DFT results

Calculations on a surface Si atom (bonded to 4 N, and to O of the adsorbate; 1.7 Å below the adsorbate-free surface's top heavy atom) beside intact adsorbed O3 on a-Si3N4 with 4.3 NH2/nm² and 4.3 NH/nm² (surface concentration Γ = 0.86 nm⁻²) with HSE06 ΔSCF on r²SCAN+rVV10 geometries (remark: its lab check passed, but had no case like this; one small patch, and a learned potential made the glass; the surface is metastable, as it has a lower form; at best metastable, as a reacted form is lower) yield a Si 2p3/2 core ionization energy (relative to the vacuum level of the surface with no adsorbate, calibrated using one experimental peak) of 105.69 eV and a Si 2p3/2 binding energy shift relative to the substrate peak of 0.42 eV.
With r²SCAN + T-matrix and Boltzmann transport, we obtain for a C_Al center in w-AlN (defect charge +1, conc. 1E20 cm-3, w/o free-carrier scattering, directional avg.) (remark: this method missed its lab check on dopants that give free carriers; the defect's scattering is probably a little low) a lattice thermal conductivity reduction at room temperature of 29 % and a defect-induced thermal resistivity at room temperature of 1.2 m K/kW.
With PBEsol, we obtain for the asymmetric 90.0° tilt grain boundary about [110], (-1 1 0)/(0 0 -1) in bcc Mo (remark: not checked against measurements) an interfacial energy of the grain boundary of 1.75 J/m².
Calculations on an O atom (bonded to 3 In and 1 Ga; 2.66 Å from the defect) at interstitial H (charge +1; as a hydroxyl; nearest metals Zn at 2.4 Å, Ga at 2.5 Å, In at 2.6 Å, In at 2.7 Å and In at 2.7 Å) in a-In–Ga–Zn–O with cation ratio In:Ga:Zn = 2:1:1 with HSE06 on r²SCAN geometries (remark: such values missed their lab check; a learned potential made the glass) yield a ¹⁷O quadrupole coupling constant (C_Q) of 2.53 MHz.
With r²SCAN+rVV10, we obtain for an NbOI2-type monolayer of NbOCl2 (at +2% strain along the halogen-bridged axis with the other axis held, relaxed from a polar start) (remark: not checked against measurements) a lattice constant along the metal-oxygen chain axis of 3.866 Å, a lattice constant along the halogen-bridged axis of 6.814 Å, a thickness between the outermost atomic planes of 3.88 Å, a metal dimerization (long minus short metal-metal distance across the halogen bridges) of 0.883 Å, a 2D in-plane polarisation of 139 pC/m and an effective charge from the dipole moment per metal atom divided by its polar displacement of 9.8 e.
With RPBE//r²SCAN+rVV10, we obtain for the removal of one surface atom as H2O(g) on hydroxylated α-Al2O3(0001) with 15.3 × 10¹⁴ bridging OH cm⁻² and 0.7 × 10¹⁴ adsorbed HCl cm⁻² (surface unit cell of 1.37 nm²) (remark: not checked against measurements; an upper bound) a ΔE_rem (minimum over sites found, any ligands supplied by the surface) of 0.89 eV.
With r²SCAN+rVV10//rev-vdW-DF2, we obtain for the decomposition of adsorbed CHCCH to adsorbed CHCC and adsorbed H on the nitrogen-terminated (10-11) face of ε-TaN (remark: the same calculation in rev-vdW-DF2 missed its lab check) an E_TS − E_IS, with the adsorbed reactant as initial state of 0.87 eV.
With LAK + Boltzmann transport, we obtain for CsCl-type IrAl with its (110) face coated by a thin layer of melt-quenched TiN (layer areal density 43 atoms/nm², average of 2 samples, 101 Å² in-plane cell) (remark: the same calculation in r2SCAN missed its lab check on pure metals; a learned potential made the layer; so thin a layer can crystallize, which makes the result depend on the cell; a wider cell would probably scatter more) a surface diffuseness 1 − p (0 = fully specular) of 0.396, a Δρ·d per surface, thick-film limit, averaged over current directions of 19.35 μΩ cm nm, a thickness-normalized surface resistivity contribution, Δρ·t per surface, thick film, [001] current direction of 6.95 μΩ cm nm and a thickness-normalized surface resistivity contribution, Δρ·t per surface, thick film, [1-10] current direction of 32.15 μΩ cm nm.
With r2SCAN, we obtain for an O atom (bonded to 4 Zn at 1.92 to 2.10 Å) in amorphous In-Zn oxide (In:Zn = 1:5) (defect-free, quenched sample 2) (remark: such values missed their lab check; a learned potential made the glass) a ¹⁷O quadrupole coupling constant (C_Q) of 0.84 MHz and an EFG tensor asymmetry of 0.37.
Calculations on the reaction RuO4 → RuO3* + O* at a full inhibitor layer of butanethiol (bound by BuSH → C4H9S* + ½ H2; 6.1 per nm²) on bare copper(111) (1.48 nm² surface unit cell, gas-phase pressure of 10 Pa) with transition-state theory on optB88-vdW//r²SCAN+rVV10 (remark: not checked against measurements; from a constrained structure, not a true saddle; includes a rearrangement of the surface; the adsorbed precursor is ionized, so this holds only at about one per cell; the inhibitors move aside, over an unknown barrier; the top may be a constrained point on the way into the layer; with estimated vibrations) yield a log10 of the net turnover frequency in s⁻¹ at 150 °C, neglecting competing reactions of -6.1, a log10 of the net turnover frequency in s⁻¹ at 250 °C, neglecting competing reactions of -4.7 and a log10 of the net turnover frequency in s⁻¹ at 350 °C, neglecting competing reactions of -3.7.
Calculations on solid Ti(C9H7)(NMe2)Cl2 (C9H7 has SMILES c1cc[c-]2cccc2c1) (molecular solid, SG P212121, 4 f.u./primitive cell) with r²SCAN+rVV10//rev-vdW-DF2 (remark: the same calculation in rev-vdW-DF2 missed its lab check on differences between like compounds) yield a static energy of sublimation ΔE_sub, phonons and molecular vibrations excluded of 123.5 kJ/mol and an enthalpy of sublimation at 298 K, estimated as the static sublimation energy minus 2RT of 118.5 kJ/mol.
Calculations on the reaction [C5H9O2]* + Ru(EtCp)2 → EtCp* + [C5H9O2]Ru(EtCp)* (Ru(EtCp)2 = bis(ethylcyclopentadienyl)ruthenium) at a full inhibitor layer of pivalic acid (bound by tBuCOOH → C5H9O2* + ½ H2; 3.9 per nm²) on bare TiN(100) (1.78 nm² cell, gas at 10 Pa) with transition-state theory on r²SCAN+rVV10 (remark: not checked against measurements; from a constrained structure, not a true saddle; its electronic state is in doubt; the final products' energy is unknown; the reference layer relaxed to a lower form; with estimated vibrations) yield a log10 of the net turnover frequency in s⁻¹ at 150 °C, neglecting competing reactions of -115.7, a log10 of the net turnover frequency in s⁻¹ at 250 °C, neglecting competing reactions of -93.8 and a log10 of the net turnover frequency in s⁻¹ at 350 °C, neglecting competing reactions of -78.8.
Calculations on a neutral B atom interacting with a neutral N atom in vacuum (lowest-energy spin-unrestricted solution found) with scalar-relativistic r²SCAN yield a spin-squared expectation value ⟨S²⟩ at 0.6 Å of 2.00, a spin-squared expectation value ⟨S²⟩ at 0.7 Å of 2.00, a spin-squared expectation value ⟨S²⟩ at 0.8 Å of 2.00, a spin-squared expectation value ⟨S²⟩ at 0.9 Å of 0.96, a spin-squared expectation value ⟨S²⟩ at 1 Å of 0.85 and a spin-squared expectation value ⟨S²⟩ at 1.1 Å of 0.78.
Calculations on wurtzite Al0.67Sc0.33N with oxygen substituted on 12.5% of anion sites and a compensating cation-vacancy concentration of 4.17% of cation sites (single-domain, fully relaxed Al30Sc16N42O6 supercell, one special quasi-random structure) with LDA (remark: the same calculation in r2SCAN+rVV10 missed its lab check) yield a piezoelectric charge coefficient (d33) of 32.2 pm/V, a piezoelectric charge coefficient (d31) of -11.0 pm/V, a piezoelectric charge coefficient (d15) of -2.4 pm/V and an effective d33,f of a film clamped by its substrate, along c of 16.16 pm/V.
Calculations on SiH2OC(CH3)(CHC(CH3)(O)) on Rh(211) with optB88-vdW//rev-vdW-DF2 (remark: the same calculation in rev-vdW-DF2 missed its lab check; some starts fell apart, so it may be short-lived) yield a formation energy relative to CH4(g), H2O(g), SiH4(g) and H2(g) of 1.46 eV.
With PBEsol, we obtain for m-Hf0.5Zr0.5O2 (P21/c) (polar-phase (001) in-plane lattice, ε_∥ = -2%, this phase in its lowest-energy epitaxial orientation, single quasirandom Hf16Zr16O64 supercell) (remark: not checked against measurements) a minimum pseudocubic lattice parameter of 4.934 Å, a middle pseudocubic lattice parameter of 5.137 Å and a largest of the three pseudocubic cell lengths of 5.357 Å.